Computed values

* ReTl<sub>2</sub>I<sub>6</sub> (space group Fm-3m): r2SCAN net moment 0.00 μB per atom